Ba3SiSe4O [R3m] was studied in DFT (PBEsol), where its stiffness matrix element C44 equals 13.45 GPa, its maximum phonon frequency at Γ (simulation cell) equals 846.8 cm-1, its VRH Poisson's ratio equals 0.334, its longitudinal wave velocity of the polycrystalline aggregate equals 3.416 km s⁻¹, its transverse sound velocity v_t of the polycrystalline aggregate equals 1.707 km s⁻¹ and its Debye temperature from elastic constants equals 184.4 K.
Within PET-OMat-S (machine-learned potential), CaAuB (calcium gold boride) [P-6m2] is found to have a stiffness matrix element C44 of 38.59 GPa, a VRH Poisson's ratio of 0.346, a longitudinal wave velocity of the polycrystalline aggregate of 3.996 km s⁻¹, a transverse sound velocity v_t of the polycrystalline aggregate of 1.937 km s⁻¹ and a Debye temperature from elastic constants of 246.1 K.